Simulation summary

Task: estimate the r2SCAN+rVV10 result for Rb₂MgI₂Cl₂ [I4/mmm].
Answer: mn* parallel to the (001) plane 0.42 m0 and me*[001] 0.52 m0